compound	symmetry	case	theory	remark	ω_max(Γ) [cm⁻¹]
Cu1 Ir1 Sr2	R3m, #160	-	PET-OMat-S (machine-learned potential)	without LO-TO splitting	218
Sr2PdAl	R3m	-	hybrid DFT (HSE06)	without LO-TO splitting	262
Co2 Fe3 Pd2	Imm2, #44	-	MACE-MPA-0 (machine-learned potential)	without LO-TO splitting	223
Al12 Nb2 Ta1	Cm, #8	-	PET-OMat-S (machine-learned potential)	without LO-TO splitting	365
Pt5 Zn1	P4/mmm, #123	-	PET-OMat-S (machine-learned potential)	without LO-TO splitting	206
Ge1 I4 K2	I4/mmm, #139	-	DFT (r2SCAN)	without LO-TO splitting	107
Al1 Cu1 Ni2	P4/mmm, #123	-	hybrid DFT (HSE06)	without LO-TO splitting	311
Sn1 U1	R-3m, #166	+2.4% uniaxial deformation along [0001], cell otherwise fixed	DFT-PBEsol	without LO-TO splitting	136